Calculated properties

Calculations on Ca3Pd2Zn9 (Immm) with r2SCAN yield a bulk modulus K of 71 GPa.
Calculations on FeAlO3 (R3c) with r2SCAN yield a bulk modulus K of 232 GPa.
Calculations on the titanium nitride Ti₄N (Cmce) with r2SCAN yield a bulk modulus K of 144 GPa.
With r2SCAN, we obtain for the manganese molybdenum fluoride Mn₂MoF₇ (C2) a bulk modulus K of 61 GPa.
Calculations on the manganese aluminum nitride MnAlN₂ (I-42d) with r2SCAN yield a bulk modulus K of 181 GPa.
With r²SCAN+rVV10, we obtain for AgSbSe (Pbca) a bulk modulus K of 40 GPa.
With r2SCAN, we obtain for Zr2TiMo5N3 (P4/mmm) a bulk modulus K of 267 GPa.
With r2SCAN, we obtain for Ca₂CuZnGeAs (P-6m2) a bulk modulus K of 63 GPa.
With r2SCAN, we obtain for WFe2Zn (Fm-3m) a bulk modulus K of 181 GPa.
Calculations on YFe2AlC (Cmcm) with r2SCAN yield a bulk modulus K of 122 GPa.
Calculations on Ni3O4 (Cmmm) with r²SCAN+U yield a bulk modulus K of 165 GPa.
Calculations on 1T-Li₂NiO₂ with r²SCAN+U yield a bulk modulus K of 129 GPa.
With r2SCAN, we obtain for the calcium manganese germanide CaMnGe (Pnma) a bulk modulus K of 59 GPa.
Calculations on bismuth nickelate (R3) with r²SCAN+U yield a bulk modulus K of 137 GPa.
Calculations on Ta6ReCo6 (R-3m) with r2SCAN yield a bulk modulus K of 220 GPa.
With r2SCAN, we obtain for the osmium vanadium oxide OsV₂O₆ (P-42₁m) a bulk modulus K of 254 GPa.
Calculations on the vanadium iron silicide VFeSi (Pnma) with r2SCAN yield a bulk modulus K of 172 GPa.
With r2SCAN, we obtain for the zirconium nitride Zr₃N (Im-3) a bulk modulus K of 126 GPa.
Calculations on the barium titanium nitride BaTi₃N₄ (P4/nmm) with r2SCAN yield a bulk modulus K of 143 GPa.
Calculations on YRu(BO₃)₂ (R-3) with r2SCAN yield a bulk modulus K of 179 GPa.
Calculations on tellurium dioxide (P2₁/c) with r²SCAN+D4 yield a bulk modulus K of 29 GPa. In the lab, TeO2 (tetragonal, P41212) shows a bulk modulus of 44.4 GPa.
Calculations on the vanadium cobalt aluminum boride V₄Co₂AlB₁₂ (Immm) with r2SCAN yield a bulk modulus K of 286 GPa.
Calculations on the titanium molybdenum boride TiMo₃B₈ (Pm) with r2SCAN yield a bulk modulus K of 300 GPa.
Calculations on Sc4FeBe (P2/m) with r2SCAN yield a bulk modulus K of 66 GPa.
Calculations on MnV4O5 (P63/mmc) with r²SCAN+U yield a bulk modulus K of 180 GPa.
Calculations on B5C2 (C2/c) with r2SCAN yield a bulk modulus K of 266 GPa.
Calculations on NaFeO2 (R3) with r2SCAN yield a bulk modulus K of 38 GPa.
With r2SCAN, we obtain for MgAl₂GeO₆ (R-3) a bulk modulus K of 219 GPa.
Calculations on CdGaAlSnP₄ (I-4) with r2SCAN yield a bulk modulus K of 77 GPa.
Calculations on the yttrium manganese scandium oxide YMn₂ScO₆ (P31m) with r2SCAN yield a bulk modulus K of 179 GPa.
With r2SCAN, we obtain for TaVO₃F₄ (P3m1) a bulk modulus K of 27 GPa.
Calculations on GaSiSbSe (R3m) with r²SCAN+rVV10 yield a bulk modulus K of 31 GPa.